We ran DFT-PBEsol on the BaIn₂Ge₂(112̄1) surface (#164) and found that its surface energy is 0.6 J/m2.